DFT results

GGA-PBE predicts that NaInO (space group P4/mmm) has a calculated E_g of 0.00 eV.
r²SCAN gives hexagonal LaCl3 a V/N of 26.9 Å3/atom.
GGA-PBEsol gives a 2D sheet of WTe2 (parallel bilayer, Te-on-W stacking) a calculated E_g of 1.04 eV.
GGA-PBEsol predicts that NbTaCN (space group P3m1) ((2+2) SL) has a ρ of 11.65 g/cc, a mean nearest-neighbour distance of 2.177 Å, an a-axis length of 3.013 Å, a c-axis length of 10.87 Å, a mean bond length at the N site for 6-fold coordination of 2.224 Å and a mean bond length at the C site for 6-fold coordination of 2.192 Å.